1. ZnHgSe₂ (P3m1, No. 156), +2% biaxial strain in the (0001) plane, other dimensions held: r2SCAN meta-GGA nearest-neighbor distance averaged over all atoms 2.558 angstrom, shortest Se nearest-neighbour distance 2.464 angstrom, longest Se–neighbour distance in the first coordination sphere 2.681 angstrom
2. Ga3Al3AsP5 (P1), +3% shear strain between [100] and [001]: DFT (PBE) nearest-neighbor distance averaged over all atoms 2.381 angstrom, shortest P nearest-neighbour distance 2.366 angstrom, longest P–neighbour distance in the first coordination sphere 2.418 angstrom
3. FeInO₃ (P6₃/mmc, No. 194), +5.4% shear strain between [0001] and [11-20]: DFT-LDA nearest-neighbor distance averaged over all atoms 1.934 angstrom, shortest O nearest-neighbour distance 1.879 angstrom, longest O–neighbour distance in the first coordination sphere 1.891 angstrom
4. CuPt (Cmmm, No. 65), on the lattice of NiCu: DFT (PBE) nearest-neighbor distance averaged over all atoms 2.458 angstrom, average distance from the Pt site to its 14 nearest neighbors 2.622 angstrom
5. millerite (nickel sulphide) (R3m, No. 160), +2% biaxial strain in the (0001) plane, other dimensions held: DFT (PBEsol) nearest-neighbor distance averaged over all atoms 2.247 angstrom, shortest Ni nearest-neighbour distance 2.247 angstrom, longest Ni–neighbour distance in the first coordination sphere 2.527 angstrom
6. W₂Se₃S, freestanding sheet, -2% biaxial strain in its plane: DFT (PBE) nearest-neighbor distance averaged over all atoms 2.469 angstrom, height difference Δz between the highest and lowest atoms 3.488 angstrom, shortest W nearest-neighbour distance 2.402 angstrom, longest W–neighbour distance in the first coordination sphere 2.543 angstrom
7. Ga4PAsSb2 (Ama2), on the lattice of In4PAsSb2: DFT-LDA nearest-neighbor distance averaged over all atoms 2.593 angstrom, average distance from the Ga site to its 4 nearest neighbors 2.686 angstrom
8. fcc cobalt metal, +2.4% biaxial strain in the (001) plane, other dimensions held: DFT (PBE) nearest-neighbor distance averaged over all atoms 2.525 angstrom, shortest Co nearest-neighbour distance 2.525 angstrom, longest Co–neighbour distance in the first coordination sphere 2.555 angstrom
9. rutile titanium(IV) oxide (P4₂/mnm, No. 136), +2.4% uniaxial strain along [001], other dimensions held: DFT (PBE) nearest-neighbor distance averaged over all atoms 1.984 angstrom, shortest O nearest-neighbour distance 1.984 angstrom, longest O–neighbour distance in the first coordination sphere 2.010 angstrom
10. NiPtAg2Ru4 (P4/mmm), on the lattice of NiPtAg2Cu4: DFT (PBEsol) nearest-neighbor distance averaged over all atoms 2.549 angstrom, mean first-shell distance at the Ru site 2.704 angstrom
11. K2CdF2Br2 (P4/mmm), on the lattice of K2CdF2I2: r²SCAN+D3(BJ) nearest-neighbor distance averaged over all atoms 2.600 angstrom, mean first-shell distance at the Br site 2.663 angstrom
12. ZnCdTe₂ (R3m, No. 160), +3.38% shear strain between [1-100] and [11-20]: DFT (PBEsol) nearest-neighbor distance averaged over all atoms 2.672 angstrom, shortest Zn nearest-neighbour distance 2.626 angstrom, longest Zn–neighbour distance in the first coordination sphere 2.697 angstrom
13. Ni₃CoSi₈ (Pm3̄m, No. 221), +2.25% shear strain between [001] and [110]: DFT (PBE) nearest-neighbor distance averaged over all atoms 2.325 angstrom, shortest Co nearest-neighbour distance 2.311 angstrom, longest Co–neighbour distance in the first coordination sphere 2.336 angstrom
14. TaS₂ (tantalum disulphide), freestanding sheet, +1% biaxial strain in its plane: DFT (PBEsol) nearest-neighbor distance averaged over all atoms 2.470 angstrom, height difference Δz between the highest and lowest atoms 3.099 angstrom, shortest S nearest-neighbour distance 2.470 angstrom, longest S–neighbour distance in the first coordination sphere 2.470 angstrom
15. NbWC (P3m1, No. 156), on the lattice of TaNbC: DFT (PBEsol) nearest-neighbor distance averaged over all atoms 2.154 angstrom, average distance from the W site to its 3 nearest neighbors 2.134 angstrom
16. SnSi₂ (P3m1, No. 156), on the lattice of GeSi2: DFT (PBE) nearest-neighbor distance averaged over all atoms 2.362 angstrom, average distance from the Sn site to its 4 nearest neighbors 2.554 angstrom
17. V₂ZrSSe₅ (P3m1, No. 156), on the lattice of ZrSn2SSe5: PBE+D3(BJ) nearest-neighbor distance averaged over all atoms 2.592 angstrom, average distance from the V site to its 6 nearest neighbors 2.580 angstrom
18. AgBr (silver monobromide), freestanding sheet, on the lattice of AgI: DFT (PBEsol) nearest-neighbor distance averaged over all atoms 2.725 angstrom, height difference Δz between the highest and lowest atoms 3.319 angstrom, average distance from the Br site to its 4 nearest neighbors 2.725 angstrom
19. ZnCdSSe (P3m1, No. 156), +1% biaxial strain in the (0001) plane, other dimensions held: DFT (PBE) nearest-neighbor distance averaged over all atoms 2.456 angstrom, shortest Cd nearest-neighbour distance 2.566 angstrom, longest Cd–neighbour distance in the first coordination sphere 2.692 angstrom
20. Ca₂K₃SbO₆ (Fddd, No. 70), +3.38% shear strain between [001] and [010]: DFT (PBEsol) nearest-neighbor distance averaged over all atoms 2.238 angstrom, shortest K nearest-neighbour distance 2.584 angstrom, longest K–neighbour distance in the first coordination sphere 2.851 angstrom
21. MgS (P63mc), +3% biaxial strain in the (0001) plane, other dimensions held: DFT (PBEsol) nearest-neighbor distance averaged over all atoms 2.482 angstrom, shortest Mg nearest-neighbour distance 2.474 angstrom, longest Mg–neighbour distance in the first coordination sphere 2.502 angstrom
22. Ga (Cmce), +2% uniaxial strain along [010], other dimensions held: DFT (PBEsol) nearest-neighbor distance averaged over all atoms 2.520 angstrom, shortest Ga nearest-neighbour distance 2.520 angstrom, longest Ga–neighbour distance in the first coordination sphere 2.804 angstrom
23. Sc₂Se₂Te, freestanding sheet, on the lattice of Ga2Se2Te: DFT-LDA nearest-neighbor distance averaged over all atoms 2.616 angstrom, height difference Δz between the highest and lowest atoms 6.684 angstrom, average distance from the Sc site to its 3 nearest neighbors 2.538 angstrom
24. BiCuCl₄, freestanding sheet: DFT (PBEsol) nearest-neighbor distance averaged over all atoms 2.589 angstrom, height difference Δz between the highest and lowest atoms 3.374 angstrom, cell parameter a 3.767 angstrom, lattice constant b 6.725 angstrom, average distance from the Cu site to its 6 nearest neighbors 2.606 angstrom
25. GaSb (gallium(III) antimonide) (P6₃mc, No. 186), on the lattice of InSb: DFT (PBE) nearest-neighbor distance averaged over all atoms 2.857 angstrom, average distance from the Ga site to its 4 nearest neighbors 2.862 angstrom
26. Ti₂HfO₆ (C222, No. 21), on the lattice of GeTi2O6: DFT (PBE) nearest-neighbor distance averaged over all atoms 1.794 angstrom, average distance from the Hf site to its 4 nearest neighbors 1.910 angstrom
27. RuFe4 (Fmmm), +5.4% shear strain between [001] and [100]: DFT (PBEsol) nearest-neighbor distance averaged over all atoms 2.359 angstrom, shortest Fe nearest-neighbour distance 2.332 angstrom, longest Fe–neighbour distance in the first coordination sphere 2.950 angstrom
28. Mo₂Zr₂C₃Si (P6₃mc, No. 186), +1.5% uniaxial strain along [1-100], other dimensions held: r2SCAN meta-GGA nearest-neighbor distance averaged over all atoms 2.268 angstrom, shortest Mo nearest-neighbour distance 2.167 angstrom, longest Mo–neighbour distance in the first coordination sphere 2.258 angstrom
29. MoTaSe₄, freestanding sheet: DFT (PBEsol) nearest-neighbor distance averaged over all atoms 2.544 angstrom, height difference Δz between the highest and lowest atoms 3.338 angstrom, cell parameter a 3.357 angstrom, lattice constant b 5.814 angstrom, average distance from the Mo site to its 6 nearest neighbors 2.539 angstrom
30. NbC (P63/mmc), on the lattice of NbN: r2SCAN meta-GGA nearest-neighbor distance averaged over all atoms 2.193 angstrom, average distance from the C site to its 6 nearest neighbors 2.223 angstrom
31. ZrHf₃N₄ (I4/mmm, No. 139), +2.4% biaxial strain in the (110) plane, other dimensions held: DFT (PBE) nearest-neighbor distance averaged over all atoms 2.300 angstrom, shortest N nearest-neighbour distance 2.291 angstrom, longest N–neighbour distance in the first coordination sphere 2.372 angstrom
32. In4Al2As3Sb3 (P3m1), +1.6% uniaxial strain along [11-20], other dimensions held: DFT (PBEsol) nearest-neighbor distance averaged over all atoms 2.638 angstrom, shortest Sb nearest-neighbour distance 2.671 angstrom, longest Sb–neighbour distance in the first coordination sphere 2.843 angstrom